Simulation summary

LDA run on Pd3In in Pm-3m, +1.6% uniaxial strain along [111] finished: DOS near EF (about ±0.2 eV) = 0.855 states/eV per atom, ⟨vF⟩ = 3.408 10⁵ m/s
r²SCAN run on CrPt4Cu3 in I4/mmm finished: DOS near EF (about ±0.2 eV) = 0.554 states/eV per atom, spin polarization P close to the Fermi level = 21.24 %, largest atomic spin magnetic moment = 2.981 μB
GGA-PBEsol run on FeCo5Au2N2 in I4/mmm, tetragonal finished: DOS near EF (about ±0.2 eV) = 0.923 states/eV per atom, spin polarization P close to the Fermi level = -66.03 %, largest atomic spin magnetic moment = 2.406 μB
LDA run on SrPd2ZnAl in I-4m2, tetragonal finished: DOS near EF (about ±0.2 eV) = 0.419 states/eV per atom